DFT results

When germanium incorporated on the phosphorus sublattice (Ge_P) in zinc-blende InP (space group F4̄3m) (charge -1, atom: P with 4 In at 2.54 to 2.58 Å, 4.2 Å from the defect) is calculated with PBEsol ΔSCF on r2SCAN geometries (remark: such values missed their lab check, which had only other elements; one k-point can split like atoms by about 0.3 eV), the P 2p core-level shift relative to the perfect crystal is -0.27 eV.
We ran HSE06 ΔSCF on r2SCAN geometries on a complex of phosphorus incorporated on the nitrogen sublattice and a fluorine interstitial (P_N–Fᵢ) in alpha-GaN (charge +1, atom: P with 1 F at 1.68 Å and 3 Ga at 2.20 to 2.22 Å, part of the defect) (remark: such values missed their lab check, which had only other elements) and found that its P 2p core-level shift with respect to P_Ga in the +2 charge state is -3.72 eV.